YTiVIr2 (F222, no. 22) / r²SCAN / calculated band gap: 0.00 eV
Ta2Rh3 (Fdd2, no. 43) / PET-MAD-S 1.6 (machine-learned potential) / volume: 15.4 Å³/atom
tetragonal lead titanate (P4mm, no. 99), C_O center (1-fold site), substituted fraction x = 1/18 / DFT-LDA (remark: doubtful: it includes the strain energy of another functional's geometry) / substitution energy: 8.76 eV
PuNiC2(010) slab (Amm2, no. 38), 6.8 Å thin film / rVV10 / net moment: 1.39 μB/atom
Pb4SnS4Se (Imm2), (010) surface, 5.9 Å film / GGA-PBEsol / electron affinity: 3.06 eV
La3Zn2Ga (Cmmm, no. 65), V_Ga^0 center, cell size N_atoms = 24 / r²SCAN / density of states within about 0.4 eV of the Fermi level: 0.943 states/eV per atom
Ba2MgAu4Si3 (P-4m2, no. 115), N_i^0 center, 40 atoms per supercell, pure elements as reference / optB88-vdW (remark: doubtful: it includes the strain energy of another functional's geometry) / defect formation energy: 0.03 eV
IrN2 (P21/c), C substituting for N (site 2 of 2), 1 in 24 / r²SCAN / substitution energy: 0.88 eV